Simulation summary

1. am-InGaZnO4, In atom (with a share of the trapped electrons; neighbours O at 2.06, 2.20 and 2.25 Å; nearest metal Zn at 2.48 Å; 4.01 Å from the defect) at interstitial H (charge -1; as a hydroxyl; nearest metals Zn at 2.2 Å, Zn at 2.4 Å, In at 2.8 Å, Ga at 2.9 Å and Zn at 3.1 Å): LAK on r2SCAN geometries (remark: such values missed their lab check, which had only other elements; a learned potential made the glass; metals trap two of the electrons, and in HSE06 such forms are almost never as stable as charge +1; includes a lasting rearrangement of the glass) C_Q(¹¹⁵In) -430 MHz, asymmetry η_Q of the quadrupole coupling tensor 0.35